Calculated properties

a mean-field microkinetic model on optB88-vdW//rev-vdW-DF2 (worse than guessing on published processes) run on AB-type thermal ALD of Ru on Ru(10-11) (A = Ru(EtCp)2, B = N2H4), doses: 10 Pa for 2 s then 100 Pa for 10 s, with 5 s purges (remark: this model missed its lab check; the model has no sink for the precursor's carbon, so any that stays limits growth; no growth of Ru, with solid C favoured; that may be false, as this functional puts deposition too far uphill) finished: net Ru gain per ALD cycle at a substrate temperature of 100 °C = 0.00 atoms/nm², net Ru gain per ALD cycle at a substrate temperature of 200 °C = 0.00 atoms/nm²
rev-vdW-DF2 run on clean (111) surface of aluminum, band of the antisymmetric N-C stretch of CH3 bonded to N (mixed with the rock of CH3 bonded to N; the higher in wavenumber of 2 such; 4 modes per cell) at the reacting site after the step Hf(NMe2)4 → Hf(NMe2)3* + NMe2*, cell covering 1.1 square nanometres (remark: not checked against measurements; the product may have lower forms) finished: IR intensity per cell from the dynamic dipole normal to the surface = 3.6 km/mol
optB88-vdW//rev-vdW-DF2 run on reaction Ir(EtCp)(chd)* → Ir(cyclo[C(CHCH3)CHCHCHCH])(chd)* + H* on Ir(211) precovered with 5.5 H per nm², 1.82 nm² cell, chd: 1,3-cyclohexadiene (remark: the same calculation in rev-vdW-DF2 missed its lab check on clean surfaces' barriers) finished: transition-state energy referenced to the vapor-phase reactant = -2.57 eV
DD-PBE0 on HSE06 geometries run on cubic yttrium(III) oxide (space group Ia-3), Ca substitutional on Y adjacent to a Hf substitutional on Y, charge -1, spin 1/2, on the Y site with 6 O at a mean 2.28 Å and the Y site with 6 O at a mean 2.28 Å, about C1 symmetry, nucleus: Y with 6 O at 2.24 to 2.38 Å, 3.79 Å from the atom with the most spin finished: Voronoi spin population of the atom = 0.129 electrons
HSE06 on r2SCAN geometries run on amorphous In-Ga-Zn-O (In:Ga:Zn = 2:3:1), Zn atom (bonded to 4 O; 3.35 Å from the defect) at interstitial H (charge +1; as a hydroxyl; nearest metals Ga at 2.5 Å, In at 2.6 Å, Zn at 2.7 Å, In at 2.8 Å and Ga at 2.8 Å) (remark: such values missed their lab check; a learned potential made the glass; the sign means little, as η is near 1) finished: ⁶⁷Zn quadrupolar coupling constant C_Q = -11.7 MHz
r²SCAN run on amorphous In-Ga-Zn-O (In:Ga:Zn = 2:1:2), Zn atom (neighbours O at 1.92, 2.00 and 2.02 Å; H at 1.63 Å; nearest metal In at 3.05 Å; 1.63 Å from the defect) at an O vacancy holding one H (charge +1; as H on metal; the missing O was bonded to 3 In and 1 Zn; nearest metals In at 1.8 Å, Zn at 2.0 Å, In at 2.2 Å, Ga at 3.5 Å and Zn at 3.7 Å) (remark: not checked against measurements; a learned potential made the glass; includes a lasting rearrangement of the glass; without the cell's charged background, about 0.2 eV higher per unit of positive charge; with the core hole its sign may differ) finished: Zn 1s XPS binding energy shift (initial-state approximation) referenced to the mean of all Zn sites in the defect-free film = 0.56 eV, defect-induced initial-state shift in the Zn 1s binding energy of the same atom = 0.39 eV
r2SCAN with a full core hole run on amorphous In-Ga-O with In:Ga = 1:2, O atom (of a hydroxyl; neighbours Ga at 1.89 Å (which has 5 O), In at 2.22 Å (6 O); H at 0.995 Å; 0.99 Å from the defect) at interstitial H (charge +1; as a hydroxyl; nearest metals Ga at 2.4 Å, Ga at 2.5 Å, In at 2.6 Å, In at 2.9 Å and In at 3.1 Å), broadening = 1 eV, energy calibrated to expt. ZnO peak (remark: such values missed their lab check; a learned potential made the glass) finished: leading-edge position of the O K-edge XAS at σ_abs = 0.25 Mb = 533.34 eV, normalized first moment of the O K-edge XAS spectrum over 528–548 eV = 539.73 eV, O K-edge XAS peak position (1st of 2 peaks) = 536.8 eV, O K-edge NEXAFS peak energy (2nd peak out of 2) = 539.7 eV
optB86b-vdW on r2SCAN geometries run on orthorhombic rhodium monosilicide (space group Pnma), vacancy-mediated migration of Pd, Si sublattice, paired with V_Si, lattice parameters b < a < c, rich limits at the elemental references or the onset of spontaneous vacancy formation, other compounds not considered (remark: the same calculation in r2SCAN missed its lab check; diffusion in real samples may be far faster) finished: activation energy of diffusion with equilibrium vacancies, Rh-rich = 1.72 eV, activation energy of diffusion with equilibrium vacancies, Si-rich = 3.28 eV